Computed values

Within DFT-PBE, Ru2PbCaO6 in I-42m, tetragonal (at the lattice parameters of SrPbRu2O6) is found to have a DOS within ~0.2 eV of EF of 0.567 states/eV per atom, a degree of spin polarisation around EF of -41.35 % and a largest single-site spin moment (m_max) of 1.241 μ_B.